Simulation summary

D019 WIr3 by OFR2 (remark: doubtful: it includes the strain energy of another functional's geometry) -> formation energy from the elements -0.4 eV atom⁻¹
CaLiScIn in F-43m by optB88-vdW -> formation energy from the elements -0.3 eV atom⁻¹
ordered Sc0.625Ga0.375N in Immm by HSE06 -> formation energy from the elements -1.3 eV atom⁻¹
BSiAsN4 in R3 by MS0 -> formation energy from the elements -0.5 eV atom⁻¹
TaRh3 in P63/mmc by LDA -> formation energy from the elements -0.6 eV atom⁻¹
Ca3Zn5S5Se3 in P3m1 by r2SCAN -> formation energy from the elements -1.3 eV atom⁻¹
ordered Rb0.5Na0.5ZnP in P-3m1 by r2SCAN -> formation energy from the elements -0.6 eV atom⁻¹
La2Ni3Si in P-6m2 by r²SCAN-L -> formation energy from the elements -0.5 eV atom⁻¹